Within r²SCAN+rVV10, C20H22CuN4O8 (space group #2) is found to have a mean net atomic charge of N from Bader analysis of -1.32 e, a mean net atomic charge of H from Bader analysis of 0.32 e, a mean net atomic charge of Cu from Bader analysis of 1.26 e, a mean net atomic charge of C from Bader analysis of 0.36 e and a mean net atomic charge of O from Bader analysis of -1.27 e. Zr3RuO (space group #63) was studied in DFT-r2SCAN, where its real relative permittivity (n² − k²) at 633 nm equals 3.3 and its optical dielectric constant (imaginary part, 633 nm) equals 21. Within r²SCAN+rVV10, SrNiSb (space group #12) is found to have an elastic constant C44 of 19.9 GPa, an elastic constant C55 of 24.4 GPa, an elastic constant C66 of 21.0 GPa, an elastic constant C15 of -3.9 GPa, an elastic constant C25 of 9.5 GPa and an elastic constant C35 of 1.5 GPa. Within r²SCAN shifted to the HSE06 gap, RbNpV2O8 (space group #12) is found to have a 589 nm refractive index for polarization 46° off the c-axis of 1.90, a real part of the refractive index for E ∥ b at 589 nm of 1.92 and a real part of the refractive index at 589 nm with the electric field 42° off the a axis of 1.93. Within DFT-r2SCAN, Ca2GeN2 (space group #64) (remark: metallic, and in good metals electrons carry most of the heat) is found to have a bulk-to-shear modulus ratio of 1.47, a speed of sound (longitudinal) of 6.51 km/s, a speed of sound (transverse waves) of 3.89 km/s, a mean sound velocity vm of 4.30 km/s, a characteristic Debye temperature Θ of 512 K and a theoretical minimum κL of 1.3 W/(m K). Y2ZnGe (space group P21/m) was studied in DFT-r2SCAN, where its magnetization equals 0.079 T and its spin polarization ratio at the Fermi level equals 25 %. Within DFT-r2SCAN, Sc3AlGe2 (space group #71) is found to have a real relative permittivity (n² − k²) at 633 nm of 3.2 and an optical dielectric constant (imaginary part, 633 nm) of 16. Within r²SCAN+U, Ca2CrTiO6 (space group #14) is found to have a heat of formation of -3.0 eV atom⁻¹. Fr3GaO3 (space group #12) was studied in r²SCAN+rVV10, where its mean net atomic charge of Fr from Bader analysis equals 0.81 e, its mean net atomic charge of Ga from Bader analysis equals 1.78 e and its mean net atomic charge of O from Bader analysis equals -1.40 e. C16H15NO3S2 (space group #2) was studied in r²SCAN+rVV10, where its nearest-neighbour H–N distance equals 1.03 Å, its nearest-neighbour C–H distance equals 1.08 Å, its closest C–C contact distance equals 1.36 Å, its nearest-neighbour C–O distance equals 1.36 Å, its nearest-neighbour O–S distance equals 1.44 Å and its nearest-neighbour C–S distance equals 1.71 Å. Within DFT-r2SCAN, TiFe6Sn6 (space group #191) is found to have a plasma frequency ωp of 1.01 eV, a r.m.s. Fermi speed of 2.01 ×10⁵ m/s, a ρ0 × λ of 124 ×10⁻¹⁶ Ω m², a lowest plasma frequency ωp of 0.89 eV, a maximum Drude plasma frequency of 1.21 eV and a ρλ product along the best axis of 102 ×10⁻¹⁶ Ω m². Within r²SCAN+rVV10, Ag6Br5Cl (space group #156) is found to have a nearest-neighbour Ag–Cl distance of 2.62 Å and a nearest-neighbour Ag–Br distance of 2.69 Å. LaThN2 (space group #166) was studied in DFT-r2SCAN, where its bandwidth of hyperbolic dispersion equals 0.00 eV and its average interband dielectric loss factor ε″ over the 800–2500 nm band equals 4.0. Within r²SCAN+U, CoU2O6 (space group #150) is found to have a hole effective mass along [001] of 35 mₑ. Hf4In5Ga2 (space group #10) was studied in DFT-r2SCAN, where its σ_abs/V for a small spherical nanoparticle in water at λ = 400–700 nm equals 11 μm²/μm³ and its σ_abs/V for a small spherical nanoparticle in water at λ = 700–1350 nm equals 3.6 μm²/μm³. Mg3Ag3Zn2Ga (space group #189) was studied in DFT-r2SCAN, where its average Bader volume of Mg equals 6.3 Å^3, its average Bader volume of Ag equals 23.7 Å^3, its average Bader volume of Zn equals 18.5 Å^3 and its average Bader volume of Ga equals 26.8 Å^3.